{"formula": "Na₂BiSbO₆", "sg": "#146", "case": "biaxially strained by +1% in the (0001) plane, cell otherwise fixed", "xc": "DFT (r2SCAN)", "strain energy [meV/atom]": 2.118, "⟨σ∥⟩ (tension positive) [GPa]": 2.725}
{"formula": "Ba2SrSn3O9", "sg": "P4/mmm", "case": "+1.5% biaxial strain in the (001) plane", "xc": "rigid-ion Morse (force field)", "strain energy [meV/atom]": 5.551, "⟨σ∥⟩ (tension positive) [GPa]": 4.170}
{"formula": "Sc2InN3", "sg": "C2/m", "case": "-2.4% biaxial strain in the (001) plane", "xc": "DFT-LDA", "remark": "doubtful", "strain energy [meV/atom]": 19.69}
{"formula": "cubic diamond (carbon)", "case": "(001) in-plane biaxial strain of -1%", "xc": "AIREBO (force field)", "strain energy [meV/atom]": 4.358, "⟨σ∥⟩ (tension positive) [GPa]": -12.64}
{"formula": "Ba2ZrTiO6", "sg": "Fm-3m", "case": "+3% uniaxial strain along [001]", "xc": "PET-OMAD-S (machine-learned potential)", "strain energy [meV/atom]": 8.689, "longitudinal stress in uniaxial tension (+) or compression (−) [GPa]": 6.638}
{"formula": "Pb₃ZrTi₂O₉", "sg": "#99", "case": "(001) in-plane biaxial strain of +2.25%", "xc": "MACE-MPA-0 (machine-learned potential)", "strain energy [meV/atom]": 4.614, "⟨σ∥⟩ (tension positive) [GPa]": 1.256}
{"formula": "ordered Na₀.₅Li₀.₅NbO₃", "sg": "#146", "case": "(0001) in-plane biaxial strain of +0.8%", "xc": "PET-OMAD-S+D3(BJ) (machine-learned potential)", "strain energy [meV/atom]": 1.363, "⟨σ∥⟩ (tension positive) [GPa]": 2.367}
{"formula": "LaGa₂", "sg": "#191", "case": "(0001) in-plane biaxial strain of -0.5%", "xc": "PET-OMat-S (machine-learned potential)", "strain energy [meV/atom]": 0.505, "⟨σ∥⟩ (tension positive) [GPa]": -0.671}
{"formula": "Ta3Ti2V2C7", "sg": "R-3m", "case": "-0.75% biaxial strain in the (11-20) plane", "xc": "PET-MAD-S 1.6 (machine-learned potential)", "strain energy [meV/atom]": 1.735, "⟨σ∥⟩ (tension positive) [GPa]": -3.672}
{"formula": "Ni2PClBr2", "case": "sheet, +1.5% uniaxial strain in its plane, at right angles to a shortest lattice vector", "xc": "MACE-MPA-0 (machine-learned potential)", "strain energy [meV/atom]": 0.504, "in-plane uniaxial stress (+ tensile, − compressive) [N/m]": 0.384}
{"formula": "ordered Na₀.₅Li₀.₅TaO₃", "sg": "#155", "case": "uniaxial strain ∥ [11̄00]: +4.5%, transverse dimensions constant", "xc": "PET-OMat-S (machine-learned potential)", "strain energy [meV/atom]": 16.82, "longitudinal stress in uniaxial tension (+) or compression (−) [GPa]": 9.370}
{"formula": "2H-copper indium oxide", "case": "(112̄0) in-plane biaxial strain of +1.6%", "xc": "PET-MAD-S 1.6 (machine-learned potential)", "strain energy [meV/atom]": 5.687, "⟨σ∥⟩ (tension positive) [GPa]": 4.130}
{"formula": "Ta₂NbSi₆", "sg": "#21", "case": "(001) in-plane biaxial strain of +1%", "xc": "SevenNet-l3i5 (machine-learned potential)", "strain energy [meV/atom]": 2.635, "⟨σ∥⟩ (tension positive) [GPa]": 2.806}
{"formula": "Sr₃MgPtO₆", "sg": "#167", "case": "-1.6% [11̄00] uniaxial strain", "xc": "DFT-LDA", "strain energy [meV/atom]": 2.005, "longitudinal stress in uniaxial tension (+) or compression (−) [GPa]": -2.969}
{"formula": "6H-SiC", "sg": "P63mc", "case": "-0.8% biaxial strain in the (0001) plane", "xc": "Vashishta (force field)", "strain energy [meV/atom]": 2.051, "⟨σ∥⟩ (tension positive) [GPa]": -3.915}
{"formula": "MgZnO2", "sg": "R3m", "case": "-1.2% uniaxial strain along [11-20]", "xc": "PET-OMat-S (machine-learned potential)", "strain energy [meV/atom]": 0.730, "longitudinal stress in uniaxial tension (+) or compression (−) [GPa]": -1.589}
{"formula": "AlB5N6", "sg": "R32", "case": "+0.8% uniaxial strain along [11-20]", "xc": "MACE-MPA-0+D3(BJ) (machine-learned potential)", "strain energy [meV/atom]": 0.997, "longitudinal stress in uniaxial tension (+) or compression (−) [GPa]": 4.289}
{"formula": "FeSb", "sg": "Cmcm", "case": "+1% biaxial strain in the (001) plane, other dimensions held", "xc": "PET-OMat-S (machine-learned potential)", "strain energy [meV/atom]": 1.682, "⟨σ∥⟩ (tension positive) [GPa]": 1.501}
{"formula": "WMoS2Se2", "sg": "Cm", "case": "+3.6% shear strain between [010] and [001]", "xc": "GFN1-xTB (tight binding)", "remark": "doubtful: it relaxed to a cell whose proportions differ from the given one's by over 8%", "strain energy [meV/atom]": 5.042, "stress in shear [GPa]": 2.509}
{"formula": "Al₅N₂PAs₂", "sg": "#160", "case": "uniaxial strain ∥ [0001]: -2.4%, transverse dimensions constant", "xc": "DFT (PBE)", "strain energy [meV/atom]": 6.675, "longitudinal stress in uniaxial tension (+) or compression (−) [GPa]": -5.159}
{"formula": "Cd2HgZn2S5", "sg": "Cm", "case": "-0.5% uniaxial strain along [010]", "xc": "DFT (PBE)", "strain energy [meV/atom]": 0.134, "longitudinal stress in uniaxial tension (+) or compression (−) [GPa]": -0.301}
{"formula": "zinc(II) sulfide", "sg": "#156", "case": "sheared by +2.25% between the [11̄00] and [112̄0] axes", "xc": "PET-MAD-S 1.6+D3(BJ) (machine-learned potential)", "strain energy [meV/atom]": 0.954, "stress in shear [GPa]": 0.748}
{"formula": "ordered Cd₀.₅Zn₀.₅O", "sg": "#160", "case": "sheared by +3.38% between the [112̄0] and [0001] axes", "xc": "DFT (PBEsol)", "strain energy [meV/atom]": 0.853, "stress in shear [GPa]": 0.583}
{"formula": "In5AlN6", "sg": "R3", "case": "-3.6% biaxial strain in the (0001) plane", "xc": "GFN1-xTB (tight binding)", "strain energy [meV/atom]": 20.16, "⟨σ∥⟩ (tension positive) [GPa]": -5.656}
{"formula": "WMoSe4", "case": "sheet, +2% biaxial strain in its plane", "xc": "MACE-MPA-0 (machine-learned potential)", "strain energy [meV/atom]": 11.54, "mean in-plane 2D stress (positive = tensile) [N/m]": 2.730}
{"formula": "GeSi7C8", "sg": "P3m1", "case": "-1.5% uniaxial strain along [0001]", "xc": "PET-OMAD-S (machine-learned potential)", "strain energy [meV/atom]": 3.762, "longitudinal stress in uniaxial tension (+) or compression (−) [GPa]": -7.660}
{"formula": "Sn₂Si₃CGe₄", "sg": "#160", "case": "biaxially strained by +3% in the (0001) plane, cell otherwise fixed", "xc": "PET-OMAD-S (machine-learned potential)", "strain energy [meV/atom]": 19.69, "⟨σ∥⟩ (tension positive) [GPa]": 4.587}
{"formula": "ordered Sn₀.₅Ge₀.₅", "sg": "#119", "case": "(110) in-plane biaxial strain of -0.5%", "xc": "GFN1-xTB (tight binding)", "strain energy [meV/atom]": 0.539, "⟨σ∥⟩ (tension positive) [GPa]": -0.912}
{"formula": "sodium hydrogen selenate", "sg": "#14", "case": "+2.4% [001] uniaxial strain", "xc": "DFT (r2SCAN)", "strain energy [meV/atom]": 0.567, "longitudinal stress in uniaxial tension (+) or compression (−) [GPa]": 0.775}
{"formula": "WSSe", "case": "sheet, -1% biaxial strain in its plane", "xc": "DFT (PBE)", "strain energy [meV/atom]": 3.353, "mean in-plane 2D stress (positive = tensile) [N/m]": -1.659}
{"formula": "ordered Cd₀.₇₅Zn₀.₂₅S₀.₂₅Se₀.₇₅", "sg": "#8", "case": "(001) in-plane biaxial strain of +3%", "xc": "Stillinger-Weber (force field)", "strain energy [meV/atom]": 15.84, "⟨σ∥⟩ (tension positive) [GPa]": 3.211}
{"formula": "rutile titania", "sg": "#136", "case": "+1% [001] uniaxial strain", "xc": "PET-OMAD-S (machine-learned potential)", "strain energy [meV/atom]": 1.107, "longitudinal stress in uniaxial tension (+) or compression (−) [GPa]": 3.509}